Relaxed structures from a DFT study of these cases, among others:
- the reaction ZrI3* + F* + HI(g) → ZrI4* + HF(g) at the added Zr atom (originally bonded to 6 F) on β-ZrF4(100) with one added ZrF4 unit
- the reaction ZrI4* → ZrI4(g) at the added Zr atom (originally bonded to 6 F) on β-ZrF4(100) with one added ZrF4 unit
- the reaction Zr* + 4 F* → ZrF4(g) at the added Zr atom (originally bonded to 6 F) on β-ZrF4(100) with one added ZrF4 unit
- the reaction Zr* + 4 F* + 4 HI(g) → ZrI4(g) + 4 HF(g) at the added Zr atom (originally bonded to 6 F) on β-ZrF4(100) with one added ZrF4 unit
- the etch reaction ZrF4(s) + 4 HI(g) → ZrI4(g) + 4 HF(g) of bulk ZrF4 (C2/c)
- the reaction ZrI3* + F* + SiI4(g) → ZrI4* + SiFI3(g) at the added Zr atom (originally bonded to 6 F) on β-ZrF4(100) with one added ZrF4 unit
- the reaction Zr* + 4 F* + 4 SiI4(g) → ZrI4(g) + 4 SiFI3(g) at the added Zr atom (originally bonded to 6 F) on β-ZrF4(100) with one added ZrF4 unit
- the added Zr atom (originally bonded to 6 F) carrying 3 I (the surface has 3 F fewer) on β-ZrF4(100) with one added ZrF4 unit

They can include metastable forms and reference structures, such as a clean host or a free molecule. Learned potentials proposed many of the starting structures, and made any amorphous part.

A slab (F128I4Zr33), relaxed in r2SCAN+rVV10 with the first 54 atoms held:
165
Lattice="12.5928 0 0 3.1541 12.1914 0 0 0 35" pbc="T T F"
F 8.293 0.229 6.013
F 3.203 1.425 6
F 3.574 6.325 6.014
F 11.076 7.521 6
F 10.513 4.226 6.604
F 6.764 6.041 6.618
F 5.794 10.322 6.604
F 14.638 12.137 6.617
F 1.495 4.386 6.896
F 9.369 10.482 6.896
F 5.878 0.895 7.079
F 13.751 6.991 7.079
F 4.005 3.724 7.285
F 11.879 9.819 7.285
Zr 4.113 1.719 7.613
Zr 2.83 5.574 7.57
Zr 11.987 7.815 7.613
Zr 10.704 11.67 7.57
F 10.845 2.102 8.087
F 6.126 8.197 8.088
F 8.74 5.354 8.188
F 4.021 11.45 8.188
F 11.486 5.972 8.32
F 6.767 12.068 8.32
F 4.787 5.819 8.4
F 12.66 11.915 8.4
Zr 11.532 0.152 8.48
Zr 10.416 4.125 8.471
Zr 6.812 6.248 8.48
Zr 5.697 10.221 8.471
F 7.436 0.999 9.049
F 2.662 2.151 9
F 2.717 7.094 9.049
F 10.536 8.247 9.001
F 0.376 1.393 9.327
F 5.309 2.244 9.284
F 8.855 3.015 9.265
F 12.305 3.808 9.312
F 6.688 4.335 9.289
F 8.249 7.488 9.327
F 13.182 8.34 9.285
F 4.135 9.111 9.265
F 7.586 9.904 9.312
F 14.561 10.431 9.289
F 2.225 4.56 9.396
F 10.1 10.656 9.396
F 10.72 0.757 10.428
Zr 7.088 2.545 10.386
Zr 1.327 2.974 10.4
F 10.132 5.055 10.414
F 6.001 6.853 10.428
Zr 2.369 8.641 10.386
Zr 9.201 9.069 10.4
F 5.413 11.15 10.414
F 6.242 0.942 11.436
F 1.831 1.191 11.447
F 14.056 7.056 11.448
F 8.65 1.646 11.485
F 3.068 3.349 11.517
F 5.622 3.5 11.532
F 8.031 4.053 11.463
F 13.383 4.661 11.526
F 9.706 7.289 11.451
F 3.91 7.735 11.49
F 10.99 9.438 11.467
F 3.305 10.155 11.456
F 12.284 2.463 11.561
F 7.557 8.553 11.562
F 13.5 9.551 11.576
F 8.683 10.718 11.568
Zr 9.378 5.386 12.35
Zr 4.662 11.485 12.339
F 12.219 0.105 12.37
Zr 10.604 1.466 12.371
F 10.298 3.489 12.385
F 7.482 6.187 12.366
Zr 5.885 7.559 12.366
F 5.559 9.576 12.383
F 5.084 5.689 12.74
F 6.667 11.767 12.744
F 11.389 5.682 12.808
F 12.978 11.774 12.767
F 4.605 1.792 13.032
Zr 13.41 5.982 13.149
F 10.578 11.303 13.115
Zr 4.318 3.819 13.177
F 2.688 5.16 13.15
F 12.466 7.88 13.246
Zr 12.158 9.912 13.171
Zr 8.673 12.099 13.157
F 2.198 7.361 13.938
F 10.435 8.973 13.931
F 1.533 0.665 13.965
F 6.869 1.236 14.037
F 9.272 1.783 13.967
F 6.224 3.609 14.047
F 13.13 4.003 13.987
F 8.628 4.31 14.023
F 9.344 6.738 13.957
F 4.58 7.88 13.986
F 3.895 10.438 14.021
F 11.806 1.878 14.073
F 2.756 2.809 14.136
F 7.094 7.982 14.073
F 14.097 9.768 14.078
F 8.354 10.241 14.139
F 4.71 0.338 15.034
Zr 1.003 2.306 15.122
F 4.21 4.647 15.101
F 12.811 6.194 15.137
Zr 8.843 8.411 15.134
Zr 3.086 8.823 15.116
F 12.007 10.629 15.135
Zr 7.814 2.721 15.155
F 10.636 7.55 15.998
F 9.646 3.102 16.109
F 13.87 8.265 16.145
F 4.859 9.28 16.096
F 12.722 0.66 16.156
F 8.253 0.909 16.218
F 1.895 3.986 16.226
F 3.456 7.055 16.235
F 6.088 2.228 16.274
F 8.255 6.803 16.32
F 9.804 9.857 16.338
F 2.508 1.486 16.354
F 12.212 3.069 16.445
F 7.376 4.323 16.401
F 7.427 9.14 16.447
F 15.24 10.274 16.573
Zr 4.479 1.121 17.026
Zr 12.346 7.146 16.996
Zr 3.394 5.148 17.067
F 11.355 5.321 17.068
Zr 11.218 11.189 17.081
F 6.737 11.454 17.099
F 5.413 5.684 17.216
F 13.279 11.751 17.237
F 9.34 12.085 17.206
F 4.085 3.194 17.332
F 12.023 9.215 17.414
F 14.015 6.1 17.561
Zr 10.738 3.364 17.885
Zr 5.961 9.633 17.935
Zr 15.215 11.852 17.907
Zr 7.398 5.762 17.989
F 9.066 4.515 18.143
F 4.541 11.352 18.181
F 6.65 7.651 18.329
F 11.996 1.631 18.477
F 9.538 2.039 18.535
F 4.353 8.85 18.627
F 4.446 1.076 18.898
F 3.416 5.184 18.937
F 11.577 7.109 18.865
F 8.918 6.661 19.135
F 6.651 4.809 19.421
F 11.312 4.405 19.468
F 6.903 10.147 19.482
F 14.732 11.146 19.574
I 11.141 11.345 19.78
Zr 10.492 6.304 20.637
I 12.957 6.263 21.798
I 9.127 4.348 21.93
I 9.493 8.444 21.938

A slab (F128I4Zr33), relaxed in r2SCAN+rVV10 with the first 54 atoms held:
165
Lattice="12.5928 0 0 3.1541 12.1914 0 0 0 35" pbc="T T F"
F 8.293 0.229 6.013
F 3.203 1.425 6
F 3.574 6.325 6.014
F 11.076 7.521 6
F 10.513 4.226 6.604
F 6.764 6.041 6.618
F 5.794 10.322 6.604
F 14.638 12.137 6.617
F 1.495 4.386 6.896
F 9.369 10.482 6.896
F 5.878 0.895 7.079
F 13.751 6.991 7.079
F 4.005 3.724 7.285
F 11.879 9.819 7.285
Zr 4.113 1.719 7.613
Zr 2.83 5.574 7.57
Zr 11.987 7.815 7.613
Zr 10.704 11.67 7.57
F 10.845 2.102 8.087
F 6.126 8.197 8.088
F 8.74 5.354 8.188
F 4.021 11.45 8.188
F 11.486 5.972 8.32
F 6.767 12.068 8.32
F 4.787 5.819 8.4
F 12.66 11.915 8.4
Zr 11.532 0.152 8.48
Zr 10.416 4.125 8.471
Zr 6.812 6.248 8.48
Zr 5.697 10.221 8.471
F 7.436 0.999 9.049
F 2.662 2.151 9
F 2.717 7.094 9.049
F 10.536 8.247 9.001
F 0.376 1.393 9.327
F 5.309 2.244 9.284
F 8.855 3.015 9.265
F 12.305 3.808 9.312
F 6.688 4.335 9.289
F 8.249 7.488 9.327
F 13.182 8.34 9.285
F 4.135 9.111 9.265
F 7.586 9.904 9.312
F 14.561 10.431 9.289
F 2.225 4.56 9.396
F 10.1 10.656 9.396
F 10.72 0.757 10.428
Zr 7.088 2.545 10.386
Zr 1.327 2.974 10.4
F 10.132 5.055 10.414
F 6.001 6.853 10.428
Zr 2.369 8.641 10.386
Zr 9.201 9.069 10.4
F 5.413 11.15 10.414
F 1.841 1.187 11.449
F 14.064 7.055 11.434
F 6.216 0.963 11.457
F 8.643 1.637 11.482
F 3.087 3.35 11.489
F 5.612 3.496 11.531
F 8.031 4.045 11.459
F 13.394 4.645 11.54
F 9.711 7.299 11.451
F 3.919 7.738 11.507
F 10.986 9.441 11.471
F 3.31 10.143 11.481
F 8.681 10.736 11.548
F 12.296 2.449 11.568
F 7.557 8.557 11.559
F 13.497 9.567 11.559
Zr 9.385 5.39 12.336
F 7.494 6.185 12.338
Zr 4.668 11.489 12.349
F 12.217 0.091 12.375
Zr 10.607 1.466 12.365
F 10.307 3.485 12.355
Zr 5.894 7.56 12.371
F 5.572 9.584 12.389
F 5.087 5.701 12.784
F 11.391 5.691 12.778
F 6.668 11.779 12.778
F 12.975 11.777 12.755
F 4.605 1.785 13.134
F 10.582 11.298 13.102
Zr 4.304 3.808 13.16
F 2.687 5.18 13.156
Zr 13.402 5.989 13.161
F 12.472 7.889 13.199
Zr 12.162 9.915 13.155
Zr 8.682 12.082 13.175
F 2.21 7.411 13.893
F 1.501 0.652 13.972
F 6.884 1.233 14.032
F 9.287 1.788 13.959
F 2.652 2.82 14.022
F 6.24 3.628 14.016
F 13.07 4.034 14.015
F 8.66 4.318 13.988
F 9.37 6.736 13.965
F 4.623 7.934 14.034
F 10.494 8.977 13.988
F 11.794 1.871 14.079
F 7.118 7.93 14.063
F 14.087 9.776 14.071
F 8.369 10.182 14.055
F 3.947 10.424 14.083
F 4.82 0.243 15.118
Zr 0.97 2.326 15.131
Zr 7.834 2.748 15.123
F 4.167 4.529 15.094
F 12.832 6.248 15.115
Zr 3.074 8.822 15.106
F 12.019 10.729 15.125
Zr 8.859 8.386 15.153
F 9.601 3.128 16.132
F 3.455 7.009 16.126
F 10.62 7.596 16.072
F 0.184 0.695 16.196
F 8.245 0.921 16.197
F 1.886 3.891 16.227
F 13.924 8.301 16.193
F 2.605 1.462 16.258
F 6.092 2.286 16.262
F 7.456 4.375 16.306
F 7.378 9.208 16.309
F 9.757 9.986 16.261
F 8.219 6.829 16.37
F 4.726 9.177 16.423
F 12.162 3.085 16.485
F 15.157 10.38 16.451
Zr 4.519 1.194 17.049
Zr 3.36 5.139 17.023
F 5.388 5.651 17.005
Zr 11.194 11.223 17.01
Zr 12.383 7.221 17.079
F 11.435 5.417 17.233
F 6.813 11.495 17.247
F 12 9.351 17.341
F 4.055 3.207 17.4
F 14.097 6.03 17.413
F 13.195 11.804 17.353
F 9.392 12.171 17.351
Zr 7.242 5.701 17.943
Zr 6.066 9.692 17.949
Zr 15.184 11.848 17.882
Zr 10.697 3.512 17.971
F 6.425 7.628 18.05
F 4.525 11.303 18.071
F 9.164 4.98 18.192
F 11.748 1.553 18.455
F 9.307 2.379 18.634
F 9.731 8.136 18.66
F 6.542 4.167 18.797
F 4.428 1.128 18.924
F 3.569 5.367 18.877
F 12.468 7.34 18.944
F 7.764 9.757 19.025
F 5.05 9.272 19.482
F 14.795 10.972 19.497
F 11.583 4.03 19.551
I 11.083 11.232 19.876
Zr 9.281 8.837 20.443
I 7.59 6.498 20.788
I 11.181 7.84 22.081
I 7.859 10.377 22.232

A slab (F128I4Zr33), relaxed in r2SCAN+rVV10 with the first 54 atoms held:
165
Lattice="12.5928 0 0 3.1541 12.1914 0 0 0 35" pbc="T T F"
F 8.293 0.229 6.013
F 3.203 1.425 6
F 3.574 6.325 6.014
F 11.076 7.521 6
F 10.513 4.226 6.604
F 6.764 6.041 6.618
F 5.794 10.322 6.604
F 14.638 12.137 6.617
F 1.495 4.386 6.896
F 9.369 10.482 6.896
F 5.878 0.895 7.079
F 13.751 6.991 7.079
F 4.005 3.724 7.285
F 11.879 9.819 7.285
Zr 4.113 1.719 7.613
Zr 2.83 5.574 7.57
Zr 11.987 7.815 7.613
Zr 10.704 11.67 7.57
F 10.845 2.102 8.087
F 6.126 8.197 8.088
F 8.74 5.354 8.188
F 4.021 11.45 8.188
F 11.486 5.972 8.32
F 6.767 12.068 8.32
F 4.787 5.819 8.4
F 12.66 11.915 8.4
Zr 11.532 0.152 8.48
Zr 10.416 4.125 8.471
Zr 6.812 6.248 8.48
Zr 5.697 10.221 8.471
F 7.436 0.999 9.049
F 2.662 2.151 9
F 2.717 7.094 9.049
F 10.536 8.247 9.001
F 0.376 1.393 9.327
F 5.309 2.244 9.284
F 8.855 3.015 9.265
F 12.305 3.808 9.312
F 6.688 4.335 9.289
F 8.249 7.488 9.327
F 13.182 8.34 9.285
F 4.135 9.111 9.265
F 7.586 9.904 9.312
F 14.561 10.431 9.289
F 2.225 4.56 9.396
F 10.1 10.656 9.396
F 10.72 0.757 10.428
Zr 7.088 2.545 10.386
Zr 1.327 2.974 10.4
F 10.132 5.055 10.414
F 6.001 6.853 10.428
Zr 2.369 8.641 10.386
Zr 9.201 9.069 10.4
F 5.413 11.15 10.414
F 1.843 1.189 11.45
F 14.064 7.052 11.43
F 6.212 0.966 11.46
F 8.642 1.635 11.481
F 3.089 3.357 11.487
F 5.61 3.496 11.53
F 8.031 4.043 11.461
F 13.399 4.643 11.545
F 9.711 7.299 11.451
F 3.92 7.738 11.508
F 10.986 9.438 11.469
F 3.311 10.143 11.481
F 8.679 10.737 11.546
F 12.297 2.449 11.569
F 7.557 8.557 11.559
F 13.498 9.567 11.561
Zr 9.385 5.39 12.336
F 7.494 6.184 12.337
Zr 4.668 11.489 12.349
F 12.218 0.091 12.372
Zr 10.607 1.466 12.363
F 10.306 3.484 12.351
Zr 5.894 7.56 12.372
F 5.574 9.586 12.39
F 5.086 5.701 12.79
F 11.391 5.69 12.777
F 6.669 11.782 12.778
F 12.977 11.778 12.755
F 4.606 1.787 13.148
F 10.582 11.299 13.09
Zr 4.303 3.807 13.158
F 2.687 5.184 13.173
Zr 13.402 5.992 13.162
F 12.466 7.888 13.19
Zr 12.161 9.916 13.154
Zr 8.682 12.081 13.176
F 2.208 7.427 13.878
F 1.498 0.645 13.974
F 6.886 1.227 14.037
F 9.286 1.789 13.958
F 2.633 2.819 14
F 6.252 3.627 14.005
F 13.058 4.04 14.021
F 8.668 4.321 13.989
F 9.371 6.741 13.964
F 4.627 7.937 14.035
F 10.499 8.982 13.994
F 11.793 1.868 14.079
F 7.121 7.927 14.061
F 14.074 9.777 14.081
F 8.373 10.179 14.053
F 3.942 10.419 14.082
F 4.824 0.234 15.122
Zr 0.969 2.328 15.125
Zr 7.833 2.75 15.12
F 4.173 4.493 15.1
F 12.839 6.26 15.116
Zr 3.074 8.819 15.107
F 12.008 10.746 15.121
Zr 8.861 8.386 15.154
F 9.602 3.132 16.131
F 3.451 6.982 16.095
F 10.624 7.595 16.071
F 0.194 0.701 16.202
F 8.241 0.931 16.204
F 2.615 1.465 16.245
F 1.887 3.887 16.223
F 13.94 8.298 16.209
F 6.084 2.292 16.257
F 7.455 4.376 16.303
F 7.367 9.206 16.298
F 9.752 9.985 16.269
F 8.222 6.832 16.376
F 4.71 9.157 16.443
F 15.156 10.392 16.436
F 12.16 3.088 16.486
Zr 4.519 1.194 17.048
Zr 3.361 5.133 17.024
F 5.388 5.645 16.996
Zr 11.193 11.227 17.007
Zr 12.385 7.225 17.087
F 11.439 5.423 17.245
F 6.809 11.494 17.249
F 12.005 9.355 17.327
F 13.196 11.811 17.344
F 4.049 3.204 17.42
F 14.097 6.022 17.413
F 9.393 12.174 17.355
Zr 7.238 5.699 17.94
Zr 15.183 11.848 17.878
Zr 10.695 3.511 17.97
F 6.413 7.623 18.049
Zr 6.071 9.69 17.951
F 4.52 11.288 18.07
F 9.161 4.977 18.189
F 11.748 1.551 18.457
F 9.306 2.376 18.631
F 9.771 8.123 18.662
F 6.539 4.167 18.798
F 4.427 1.121 18.924
F 3.576 5.386 18.874
F 12.497 7.359 18.95
F 7.793 9.739 18.993
F 5.099 9.292 19.517
F 14.788 10.962 19.487
F 11.576 4.027 19.554
I 11.099 11.228 19.873
Zr 9.296 8.835 20.435
I 7.6 6.5 20.782
I 11.183 7.842 22.09
I 7.856 10.389 22.197

A slab (F128I4Zr33), relaxed in r2SCAN+rVV10 with the first 54 atoms held:
165
Lattice="12.5928 0 0 3.1541 12.1914 0 0 0 35" pbc="T T F"
F 8.293 0.229 6.013
F 3.203 1.425 6
F 3.574 6.325 6.014
F 11.076 7.521 6
F 10.513 4.226 6.604
F 6.764 6.041 6.618
F 5.794 10.322 6.604
F 14.638 12.137 6.617
F 1.495 4.386 6.896
F 9.369 10.482 6.896
F 5.878 0.895 7.079
F 13.751 6.991 7.079
F 4.005 3.724 7.285
F 11.879 9.819 7.285
Zr 4.113 1.719 7.613
Zr 2.83 5.574 7.57
Zr 11.987 7.815 7.613
Zr 10.704 11.67 7.57
F 10.845 2.102 8.087
F 6.126 8.197 8.088
F 8.74 5.354 8.188
F 4.021 11.45 8.188
F 11.486 5.972 8.32
F 6.767 12.068 8.32
F 4.787 5.819 8.4
F 12.66 11.915 8.4
Zr 11.532 0.152 8.48
Zr 10.416 4.125 8.471
Zr 6.812 6.248 8.48
Zr 5.697 10.221 8.471
F 7.436 0.999 9.049
F 2.662 2.151 9
F 2.717 7.094 9.049
F 10.536 8.247 9.001
F 0.376 1.393 9.327
F 5.309 2.244 9.284
F 8.855 3.015 9.265
F 12.305 3.808 9.312
F 6.688 4.335 9.289
F 8.249 7.488 9.327
F 13.182 8.34 9.285
F 4.135 9.111 9.265
F 7.586 9.904 9.312
F 14.561 10.431 9.289
F 2.225 4.56 9.396
F 10.1 10.656 9.396
F 10.72 0.757 10.428
Zr 7.088 2.545 10.386
Zr 1.327 2.974 10.4
F 10.132 5.055 10.414
F 6.001 6.853 10.428
Zr 2.369 8.641 10.386
Zr 9.201 9.069 10.4
F 5.413 11.15 10.414
F 1.842 1.192 11.45
F 14.057 7.053 11.431
F 6.225 0.966 11.46
F 8.649 1.64 11.479
F 3.088 3.354 11.486
F 5.62 3.502 11.536
F 8.035 4.046 11.46
F 13.384 4.646 11.531
F 9.702 7.294 11.461
F 3.916 7.734 11.507
F 10.989 9.431 11.461
F 3.311 10.143 11.475
F 12.294 2.451 11.575
F 7.556 8.555 11.557
F 13.5 9.563 11.56
F 8.678 10.731 11.553
Zr 9.381 5.385 12.343
F 7.488 6.182 12.349
Zr 4.668 11.49 12.344
F 12.221 0.095 12.363
Zr 10.607 1.464 12.369
F 10.308 3.486 12.376
Zr 5.893 7.559 12.368
F 5.572 9.582 12.385
F 5.084 5.699 12.788
F 11.385 5.696 12.785
F 6.67 11.778 12.762
F 12.985 11.777 12.755
F 4.604 1.792 13.109
F 2.679 5.17 13.148
Zr 13.399 5.982 13.149
F 10.583 11.311 13.068
Zr 4.302 3.808 13.163
F 12.475 7.889 13.218
Zr 12.158 9.921 13.153
Zr 8.679 12.094 13.175
F 2.221 7.398 13.877
F 10.468 8.967 13.945
F 1.502 0.64 13.977
F 9.263 1.781 13.952
F 2.647 2.811 14.021
F 6.24 3.62 14.041
F 13.057 4.012 14.004
F 8.647 4.317 14
F 9.358 6.725 13.984
F 4.631 7.923 14.028
F 6.861 1.212 14.087
F 11.787 1.831 14.106
F 7.127 7.951 14.056
F 14.084 9.77 14.064
F 8.387 10.218 14.079
F 3.933 10.417 14.057
F 4.73 0.274 15.094
Zr 0.971 2.316 15.137
F 4.143 4.519 15.091
F 12.87 6.227 15.109
Zr 8.873 8.409 15.128
Zr 3.067 8.813 15.08
F 11.979 10.696 15.097
Zr 7.842 2.742 15.151
F 9.642 3.122 16.103
F 3.497 7.002 16.145
F 10.634 7.575 16.055
F 8.231 0.957 16.242
F 1.867 3.919 16.222
F 13.953 8.277 16.188
F 7.333 9.284 16.247
F 0.277 0.648 16.257
F 2.61 1.488 16.264
F 6.07 2.33 16.286
F 4.728 9.227 16.344
F 9.756 9.889 16.333
F 7.517 4.354 16.394
F 8.237 6.935 16.425
F 15.168 10.36 16.427
F 12.177 3.026 16.505
Zr 4.522 1.207 17.041
Zr 3.354 5.136 17.036
F 5.409 5.453 17.015
F 11.434 5.377 17.118
Zr 12.387 7.2 17.05
Zr 11.193 11.22 17.061
F 13.243 11.802 17.191
F 9.329 12.127 17.209
F 12.029 9.317 17.332
F 6.743 11.518 17.322
F 4.009 3.205 17.454
F 14.092 6.055 17.472
F 6.122 7.603 17.813
Zr 6.073 9.668 17.851
Zr 15.145 11.814 17.874
Zr 10.688 3.538 17.959
Zr 7.241 5.764 17.955
F 9.186 5.037 18.212
F 4.454 11.04 18.206
F 11.681 1.503 18.458
F 9.269 2.466 18.641
F 7.868 9.506 18.845
F 4.531 1.138 18.917
F 3.581 5.441 18.878
F 12.15 7.244 18.909
F 6.612 4.497 19.187
F 11.688 4.022 19.481
F 7.84 6.989 19.473
F 14.693 10.9 19.453
F 5.613 9.185 19.718
I 11.165 11.433 19.762
Zr 7.601 8.661 20.876
I 10.065 8.045 21.783
I 7.354 11.178 21.88
I 5.983 7.149 22.422
